Substitutional Te on the As site adjacent to a Ga-site vacancy in zinc-blende GaAs (F4̄3m) (charge -1, spin 1/2, about Cs symmetry) was studied in HSE06 (remark: sensitive to the k-mesh), where its N↑ − N↓ summed over all As atoms equals 0.86 electrons, its N↑ − N↓ summed over all Ga atoms equals 0.13 electrons and its N↑ − N↓ summed over all Te atoms equals 0.01 electrons.